Simulation summary

1. a single Cr adatom on Ru(10-10): transition-state theory on PBEsol (remark: the same calculation in r2SCAN+rVV10 missed its lab check on barriers) jump rate per path in the next-easiest direction after the easiest at 25 °C 6.2e-05 s⁻¹, jump rate per path in the next-easiest direction after the easiest at 100 °C 0.13 s⁻¹, jump rate per path in the next-easiest direction after the easiest at 250 °C 770 s⁻¹, jump rate per path in the next-easiest direction after the easiest at 400 °C 96000 s⁻¹
2. a single F adatom on Mo(211): transition-state theory on r²SCAN+rVV10 (remark: this method missed its lab check on barriers; the slab's magnetism may be an artefact) jump rate per path in the next-easiest direction after the easiest at 25 °C 4.2e-07 s⁻¹, jump rate per path in the next-easiest direction after the easiest at 100 °C 0.0031 s⁻¹, jump rate per path in the next-easiest direction after the easiest at 250 °C 83 s⁻¹, jump rate per path in the next-easiest direction after the easiest at 400 °C 24000 s⁻¹
3. individual Mn atom on an uncovered NiAl(110) substrate: transition-state theory on r²SCAN+rVV10 (remark: this method missed its lab check on barriers) jump rate per path in the next-easiest direction after the easiest at 25 °C 280 s⁻¹, jump rate per path in the next-easiest direction after the easiest at 100 °C 28000 s⁻¹, jump rate per path in the next-easiest direction after the easiest at 250 °C 5.5e+06 s⁻¹, jump rate per path in the next-easiest direction after the easiest at 400 °C 1e+08 s⁻¹
4. a single Fe adatom on bare NiSi(010), in the setting Pnma, whose b is the shortest axis: transition-state theory on RPBE with r²SCAN+rVV10's prefactor (remark: the same calculation in r2SCAN+rVV10 missed its lab check on barriers; probably depends on the cell's size; functionals disagree on its spin; the thin slab distorts; the surface is metastable, as it has a lower form) jump rate per path in the next-easiest direction after the easiest at 25 °C 2.2e-17 s⁻¹, jump rate per path in the next-easiest direction after the easiest at 100 °C 1.9e-11 s⁻¹, jump rate per path in the next-easiest direction after the easiest at 250 °C 0.00011 s⁻¹, jump rate per path in the next-easiest direction after the easiest at 400 °C 0.60 s⁻¹